Calculated properties

Na monomer on Rh(111); DFT-PBEsol; nearest-neighbour distance to Rh at the saddle point for the most facile hop: 2.88 Å; height above the topmost atom of the clean surface at the saddle point of the lowest-barrier hop: 2.53 Å; Bader charge at the saddle point for the most favorable hop: 0.83 e; absolute value of the Hirshfeld-projected spin moment on the adatom, easiest-hop TS: 0.00 Bohr magnetons